Computed values

At the PBEsol level, Pt7Co in Fm-3m (non-spin-polarized) shows an electronic DOS in a window of about ±0.4 eV centered on the Fermi energy of 1.747 states/eV per atom. According to PBEsol, HgSiSe in P3m1 has an average nearest-neighbour interatomic distance of 2.626 Å, a unit cell dimension a of 3.670 Å and an average nearest-neighbor distance at the 6-coordinate Si site of 2.667 Å. At the HSE06 level, Pb4AtI7 in Cm shows a theoretical Eg^dir of 2.832 eV. According to r²SCAN, Na3CrH6 in C2/m has an average volume per atom of 11.1 Å3/atom. According to r²SCAN, Bi4PtNi3Ti3 in Cm has a formation enthalpy of -0.38 eV per atom. At the MS0 level, Zn4PbTe5 in I-4m2 shows an electron effective mass m* of 0.27 m_e. At the LDA level, Ru2CoPt4Ag in P4/mmm shows a net magnetic moment μ of 0.43 μ_B/atom. At the PBEsol level, Nb4Ta5 in Fmmm shows an average volume per atom of 17.6 Å3/atom. At the PBEsol level, CdP2 (cadmium diphosphide) in Pna2_1 (at 3 GPa) shows a reciprocal of the direction-averaged inverse hole effective mass of 0.520 m_e. According to rVV10, In3AuZr4 in P4/mmm has an electronic DOS in a window of about ±0.2 eV centered on the Fermi energy of 0.687 states/eV per atom. According to HSE06+D3(BJ), C4N5S3 in P-1 (at 6 GPa) has a theoretical bandgap energy of 0.00 eV. According to SevenNet-0 (machine-learned potential), RbCoSe2 in C2/c has a G_VRH of 6.11 GPa, an aggregate Young's modulus Y (VRH) of 15.58 GPa, a highest Γ-point phonon frequency of the simulation cell of 258.9 1/cm, a ν_VRH of 0.276, a polycrystalline longitudinal sound velocity of 2.187 km/s and a transverse wave speed cT in a polycrystalline solid of 1.216 km/s.